At the r2SCAN level, the (110) surface of Ag3FeF8 (space group P1) (ending in Ag over F and, on the other side, ending in 2 F over F and F) shows an averaged surface energy E_surf of 0.15 J/m² and a mean tensile surface stress τ (in-plane average) of -0.3 N/m.
At the r²SCAN+U level, the random-alloy phase of NixCo1−xTa2O6 (x = 0.75) (space group P42/mnm) shows an average nickel–oxygen nearest-neighbour (NN) separation of 2.09 Å and an average cobalt–oxygen nearest-neighbour (NN) separation of 2.11 Å.
According to HSE06, a Ba2HfSnO6(1 0 0) slab (space group Fm-3m) (terminated by HfSnO4 over Ba2O2, from the bulk band edges) has an electron affinity of 0.86 eV.
According to r²SCAN with HSE06 band edges, interstitial aluminum in ordered In0.25Al0.75N (space group Cm) (Δμ from equilibrium with the host's decomposition products) (remark: further charges may be stable) has an E_f(q = +3, EF = E_VBM) of 0.39 eV.
According to r²SCAN+rVV10, CaCe2Br6 (space group C2/m) has a net magnetization of 0.44 μB per atom.
According to r²SCAN with HSE06 band edges, interstitial P in CuPt-ordered Ga2AsP (space group R3m) has an emission FWHM at 300 K for hole capture in charge state -1 of 0.28 eV.
At the r²SCAN+rVV10 level, a TaNi2Te3(2 0 -1) slab (space group P21/m) (terminated by Te over Te, Ni, TaTe and Ni) shows an isotropic part of the surface stress tensor (positive for tension) of 0.3 N/m.
According to r²SCAN+rVV10, an AgBS2(0 1 0) slab (space group C2/c) (terminated by 2 S over Ag, from the bulk band edges) has a VBM depth below vacuum of 5.54 eV.
According to r2SCAN, an inverse spinel Zn2SnO4(1 1 0) slab (space group Imma) (terminated by half a layer of Zn over ZnSnO4) has a surface energy σ of 1.19 J/m².
According to HSE06, the complex formed by gallium replacing hafnium and hydrogen in an interstitial position in ordered Hf0.5Zr0.5O2 (space group Pc) (alloy with ordered site occupancy) has a metastable acceptor ionization energy (0/-) of 5.20 eV, a metastable trap depth Ec − Et (0/-) of 0.38 eV, a metastable trap level Et − Ev (-/2-) of 3.41 eV and a metastable trap depth Ec − Et (-/2-) of 2.17 eV.
According to r2SCAN, the (001) surface of VNi4P16 (space group C2/c) (ending in P over P and P) has an E_vac − EF of 5.02 eV.
At the RPA+ on r²SCAN's orbitals level, interstitial molybdenum (Mo_i) diffusion in wurtzite GaN (doubly positive, unpaired electrons: 2) (remark: r2SCAN's gap at that k-point is only 0.47 eV in one structure, and the RPA is unsure at small gaps; this method missed its lab check) shows a migration barrier in the (0 0 1) plane of 1.60 eV.
According to r2SCAN, a clinopyroxene MgGeO3(0 0 1) slab (space group C2/c) (terminated by O over 2 O) has an occupied surface-state level above the bulk VBM of 0.55 eV and an isotropic part of the surface stress tensor (positive for tension) of 1.7 N/m.
At the r²SCAN+rVV10 level, TlBrF (space group Pm) shows an energy of exfoliation of 18.1 meV/Å², an exfoliation energy per atom of 80 meV/atom, a vacuum level shift ΔE_vac across the layer of 0.98 eV, a monolayer thickness t (top to bottom atomic plane) of 2.95 Å and a repeat distance per layer in the bulk of 5.59 Å.
At the HSE06 level, a Sn3GeO5(1 0 1) slab (space group P21) (terminated by Sn over Sn and 2 O, from the bulk band edges) shows an electron affinity of 2.95 eV.
At the r²SCAN with HSE06 band edges level, Co on Cu's site in CuGa2AsS2 (space group I-4m2) (remark: further charges may be stable) shows an emission FWHM at 300 K for hole capture in charge state 0 of 0.25 eV.